First-principles data

crystal	symmetry	case	theory	remark	result
CoZnSnO4	Imma	neutral Zn vacancy, 28-atom cell	r²SCAN+rVV10	-	net spin magnetic moment per cell 14 μB; maximum site-projected spin moment 2.845 μB
Ba2ScIrO6	Fm-3m	neutral barium self-interstitial (Ba_i), relative to the pure elements, supercell of 30 atoms	DFT (r2SCAN)	-	formation energy E_f 7.53 eV
Cs2LuAgF6	Fm-3m	(110) surface, 12.9 Å film	hybrid DFT (HSE06)	-	E_vac − E_CBM 2.69 eV
MnFeCo4Pd2Ni8	Fmmm	-	DFT (r2SCAN)	doubtful: it includes the strain energy of another functional's geometry	formation energy -0.03 eV per atom
RhPdZnAl	P4mm	Fe substituting for Rh, 1 in 8	DFT (PBEsol)	-	N(E) within ~0.4 eV of E_F 0.307 states/eV per atom
rock-salt GaTe	Fm-3m	-	DFT (PBEsol)	doubtful	N(E) within ~0.4 eV of E_F 0.451 states/eV per atom
(100)-oriented Nb7Mo surface	I4/mmm	thickness t = 11.5 Å	DFT (PBEsol)	-	surface energy per unit area 2.40 J/m²
C15 NbCr2	-	cadmium-on-chromium substitution (Cd_Cr), sublattice concentration 1/16	hybrid DFT (HSE06)	-	N(E) within ~0.4 eV of E_F 0.551 states/eV per atom
WSTe	R3m	isolated sheet, 1L	HSE06+D3	doubtful	ionisation energy 6.16 eV
(100)-oriented Zr2ZnIn surface	I4/mmm	thickness t = 8.7 Å	DFT (LDA)	-	E_vac − E_F 4.07 eV
Li3TaO4	I-43m	zinc-on-lithium substitution (Zn_Li), sublattice concentration 1/12	DFT (PBEsol)	-	net spin magnetic moment per cell 0.999 μB; maximum site-projected spin moment 0.362 μB
CuHg2BSe4	I-4	Al substituting for B, 1 in 5	HISS+SOC	-	calculated largest gap near E_F 1.153 eV; calculated HOMO-LUMO gap 1.153 eV